Q: What does LAK ΔSCF on r2SCAN geometries give for an O atom (of a hydroxyl; neighbours Ga at 1.84 Å (which has 4 O), Zn at 2.00 Å (4 O); H at 0.982 Å; 0.98 Å from the defect) at interstitial H (charge +1; as a hydroxyl; nearest metals Ga at 2.3 Å, Zn at 2.6 Å, Zn at 2.8 Å, Ga at 3.3 Å and In at 3.5 Å) in a-InGaZnO4 (low density, 5.24 g/cc) (remark: a learned potential made the glass; without the cell's charged background, about 0.2 eV higher per unit of positive charge)?
A: The O 1s chemical shift in binding energy, referenced to the average of all O sites in the defect-free film is 1.95 eV.